Calculated properties

[harmonic transition-state theory on r2SCAN+rVV10//rev-vdW-DF2] HI* + Cl* → HCl* + I* on Rh(111) (6.0 Cl/nm² precoverage), lateral cell area: 1.01 nm² (remark: the same calculation in rev-vdW-DF2 missed its lab check on clean surfaces' barriers; the barrier may be too low, as DFT didn't follow the whole path; DFT didn't follow the whole path; the slab's lower magnetic state isn't used): 200 °C forward rate constant per site at unit coverages, log10(k/s⁻¹) = 5.2, 300 °C forward rate constant per site at unit coverages, log10(k/s⁻¹) = 6.4, 400 °C forward rate constant per site at unit coverages, log10(k/s⁻¹) = 7.3, log10 of the reverse rate coefficient in s⁻¹ per surface site at 300 °C, for unit coverages of the reacting species = 1.2
[harmonic transition-state theory on rev-vdW-DF2] reaction Mo(Cp)* → Mo* + (Cp)* on Mo(110) (remark: this method missed its lab check on barriers; an adsorbate's ring lies on the surface, and has nearly left its metal): log10 kf(200 °C) in s⁻¹ = 11.0, log10 kf(300 °C) in s⁻¹ = 11.3, log10 kf(400 °C) in s⁻¹ = 11.5
[harmonic transition-state theory on RPBE//rev-vdW-DF2] elementary step N2O* → NO* + N* on CO-covered Ir(111) with 7.8 preadsorbed CO per nm², lateral cell area: 1.03 nm² (remark: the layer rearranges into a higher form than its reference, and a lower one may exist; the barrier may be too high, as the path starts above the reactants' lowest state; the reactant is unbound in this method, so this means little): log10 kf(200 °C) in s⁻¹ = 7.7, log10 kf(300 °C) in s⁻¹ = 8.7, log10 kf(400 °C) in s⁻¹ = 9.4